First-principles data

Compound; Method; Remark; Result
NbB2 on an AlGaN2(000-1) substrate; r²SCAN with HSE06 band edges; this method failed its lab check; "ΦBn 1.92 eV; ΦBp 2.26 eV"
CdZnTe2(100) [zincblende (110)] covered by V2AlC(10-10); r²SCAN+rVV10; -; "minimum atom–atom distance between film and substrate 2.43 Å; interface dipole (ID) -0.12 eV"
FeSe2(010) covered by W2C(010); r²SCAN+rVV10; this method failed a lab check: work of separation; work of interfacial separation 2.75 J m⁻²
PdSe2(001) covered by Y6WO12(11-20); r²SCAN+rVV10; -; "work of interfacial separation 0.54 J m⁻²; minimum atom–atom distance between film and substrate 2.94 Å; interface dipole (ID) -0.66 eV"